DFT results

compound; symmetry; method; remark; energy of mixing from In3Al3As5Sb and In3Al3N5Sb in the Cm structure [meV/atom]
In3Al3As3N2Sb; Cm; optB88-vdW; doubtful: it includes the strain energy of another functional's geometry; 110.9
In3Al3As2N3Sb; Cm; PBEsol; doubtful: the cell and its end members may not have kept one structure; 153.1